gaseous CH3CO (name: acetyl radical) was studied in binary-encounter-Bethe (BEB) theory on Hartree-Fock orbitals with an ωB97M-V threshold (remark: not checked against measurements), where its ⟨σ_ion v⟩ for Maxwellian electrons at kT_e = 2 eV equals 1.4e-16 m³/s, its ⟨σ_ion v⟩ for Maxwellian electrons at kT_e = 3 eV equals 9.1e-16 m³/s, its ⟨σ_ion v⟩ for Maxwellian electrons at kT_e = 5 eV equals 5.7e-15 m³/s and its ⟨σ_ion v⟩ for Maxwellian electrons at kT_e = 10 eV equals 3.3e-14 m³/s.
Within binary-encounter-Bethe (BEB) theory on Hartree-Fock orbitals with an ωB97M-V threshold, gaseous GaCl2(NSi2H6) (name: dichloro(disilylamido)gallium) (remark: not checked against measurements) is found to have a ⟨σ_ion v⟩ for Maxwellian electrons at kT_e = 2 eV of 2.8e-16 m³/s, a ⟨σ_ion v⟩ for Maxwellian electrons at kT_e = 3 eV of 2.8e-15 m³/s, a ⟨σ_ion v⟩ for Maxwellian electrons at kT_e = 5 eV of 2.1e-14 m³/s and a ⟨σ_ion v⟩ for Maxwellian electrons at kT_e = 10 eV of 1.2e-13 m³/s.